DFT results

At the HSE06 level, the V$_{\mathrm{Zn}}$–Sn$_{\mathrm{Zn}}$ complex in zinc-blende ZnS in F-43m (at the global minimum of its migration energy profile) (remark: a rival form or path lies close; not checked against measurements) shows a P$_{min}$ (q = 0), lowest principal value of the elastic dipole tensor P$_{ij}$ (P > 0 for expansion) of 1.7 eV, an intermediate eigenvalue of the elastic dipole tensor in charge state 0 (positive for lattice expansion) of 1.7 eV and a highest principal component of the elastic dipole tensor, P$_{max}$ (charge state 0, positive for expansion of the host) of 2.0 eV.
According to rev-vdW-DF2, the band of the rock of CH3 bonded to C (mixed with the skeletal bend at CH bonded to two C and N; skeletal bend at N bonded to two C and two Mo; the 6th highest in wavenumber of 8 such; one mode per cell) at the reacting site after the step SiH3(NiPr2) → SiH3* + NiPr2* on clean Mo(110) (lateral cell size 1.1 nm²) (remark: not checked against measurements; the product may have lower forms) has a surface-normal component of the infrared intensity per cell of 0.0 km/mol.
According to r²SCAN+rVV10//rev-vdW-DF2, the reaction Mo((CH3)3CN)2(N(CH3)2)2* → Mo(CH3C(CH2)(CH3)N)((CH3)3CN)(N(CH3)2)2* + H* on Si-terminated Mo5Si3(110) (remark: the same calculation in rev-vdW-DF2 missed its lab check; the barrier may be too low, as DFT didn't follow the whole path) has an activation energy (E$_{a}$) relative to the adsorbed reactant state of 1.14 eV and a transition-state energy referenced to the vapour-phase reactant of -1.46 eV.
According to rev-vdW-DF2, Al(N(CH3)2)3 adsorbed on Al/Ni-terminated NiAl(110) precovered with 8.5 CO per nm² (simulation cell of 1.64 nm² in the surface plane) has a max. Al-N bond length (adsorbate) of 1.80 angstrom and a d_C–N of the adsorbed species of 1.45 angstrom.
According to RPBE ΔSCF on r²SCAN+rVV10 geometries, an S atom (bonded to 4 F, and to 2 Ru of the surface) of intact adsorbed SF4 on (0001) face of ruthenium with 25% of its hcp hollows filled by oxygen in a 2×2 superstructure (adsorbate coverage of 0.99 per nm²) (remark: not checked against measurements; at best metastable, as a reacted form is lower; a bond of the surface opens) has a work-function-corrected S 2p3/2 binding energy shift vs. S with 4 bonded F neighbours in SF$_{4}$ vapour (Φ of the adsorbate-free surface added) of -5.41 eV.
At the HSE06 on r²SCAN geometries level, an O atom (bonded to 2 In and 2 Zn; to 2 In and 1 Zn without the defect; 3.46 Å from the defect) at an O vacancy with one H 3.8 Å away (charge -1; as H on metal; the missing O was bonded to 1 In, 1 Ga and 2 Zn; the metals nearest to the vacant site are Zn at 1.6 Å, In at 1.6 Å, Zn at 2.1 Å, Zn at 2.4 Å and Ga at 2.9 Å) in amorphous mixed oxide of indium, gallium and zinc in the atomic proportions 1:1:4 (remark: such values missed their lab check; a learned potential made the glass; it may ionize in a larger cell; metals trap two of the electrons, and in HSE06 such forms are almost never as stable as charge +1; the sign means little, as η is near 1) shows a ¹⁷O quadrupolar coupling constant C_Q of 1.53 MHz.
At the r2SCAN level, an O atom (bonded to 1 In, 1 Ga and 1 Zn; 3.16 Å from the defect) at an O vacancy holding one H (charge +1; as H on metal; the missing O was bonded to 4 In; nearest metals In at 2.0 Å, In at 2.2 Å, In at 2.2 Å, In at 2.3 Å and Ga at 3.3 Å) in amorphous In-Ga-Zn oxide (In:Ga:Zn = 3:2:1) (remark: not checked against measurements; a learned potential made the glass; without the cell's charged background, about 0.2 eV higher per unit of positive charge; with the core hole its sign may differ) shows an O 1s binding energy shift in the initial-state approximation, relative to the O mean in the pristine film of 0.64 eV and an initial-state O 1s core-level shift (CLS) from the same atom's binding energy in the pristine structure of 0.28 eV.
According to r²SCAN+rVV10, the etch reaction CuCl2(s) + SMe2(g) → CuCl2(SMe2)(g) of bulk CuCl2 in C2/m has an energy change of the overall reaction per etched atom of 0.60 eV.
According to DD-PBE0 on HSE06 geometries, Ca on Al's site next to Si on Al's site in alpha-Al2O3 in R-3c (charge +2, spin 1, about C1 symmetry, nucleus: Al with 6 O at 1.80 to 2.20 Å, 2.2 Å from the atom with the most spin) (remark: the isotropic part lacks core polarization) has an a$_{iso}$(²⁷Al) of -12.9 MHz and a ²⁷Al anisotropic hyperfine constant b (A∥ = a + 2b) of 0.29 MHz.
At the ωB97M(2) with measured sublimation enthalpies level, the reaction Rh(C2H4)2(acac)(g) + 13/2 H2(g) → Rh(s) + 2 CO(g) + 7 CH4(g) (acac: acetylacetonate) (remark: the same calculation in ωB97M-V missed its lab check) shows a Δ$_{r}$H(298 K) of -5.19 eV.
At the rev-vdW-DF2 level, the band of the bend of SiH bonded to Ge and two Si (2 modes per cell) beside the reacting site before the step Si2H6(g) → Si2H5* + H* (at two bonded surface atoms (bare Si and bare Ge)) on H-terminated Si(110) (apart from the reaction site) (lateral cell size 1.3 nm²) shows a harmonic band position averaged over modes with intensities as weights of 597 cm⁻¹.
According to r²SCAN+rVV10, Lu-substituted wurtzite GaN (33.3% cation-site substitution) (film orientation (0001), +2% biaxial strain, Ga$_{32}$Lu$_{16}$N$_{48}$ simulation cell, one quasi-random structure) has a density ρ of 7.546 g/cc, an effective frequency of polar phonons polarised perpendicular to c of 486 cm⁻¹ and an effective polar phonon frequency along c of 405 cm⁻¹.